Calculated properties

DFT-PBE predicts that ordered Ta0.25Nb0.75N (Pmm2) (remark: doubtful) has a mean electronic relative permittivity of 24.00 and a long-wavelength refractive index (mean over directions) of 4.899.
DFT-PBEsol gives Co3Cu (P-6m2) a formation energy of 0.1 eV per atom.
mBJ predicts that Pb2HfSnO6 (I4/m) has a calculated smallest direct gap of 3.530 eV.
PBE+D3(BJ) predicts that ordered SnW0.5Mo0.5S4 (Pmm2) (+3% [100] uniaxial strain, lateral dimensions fixed) (remark: doubtful: a control may not isolate what it is meant to, or may not be quite as described) has a mean distance to the nearest neighbour of 2.440 Å, a shortest distance from Mo to its first shell of neighbours of 2.352 Å and a longest distance from Mo to its first shell of neighbours of 2.450 Å.